Calculated properties

Calculations on H2O adsorbed on a full inhibitor layer of butylphosphonic acid (bound by BuPO3H2 + OH* → PC4H10O3* + H2O; 0.7 per nm²) on methylated amorphous SiO₂ with 2.8 Si-CH₃/nm² and 1.4 OH/nm² (model of SiOCH) (cell footprint 1.45 nm², gas pressure set to 10 Pa) with transition-state theory on optB88-vdW//r2SCAN+rVV10 (remark: r2SCAN+rVV10 missed its lab check on layers' densities and losses; one patch of a glass that a learned potential made; the slab may have a lower form) yield a log10 of the equilibrium fractional coverage by the intact molecule at 250 °C, ignoring reactions of -7.2.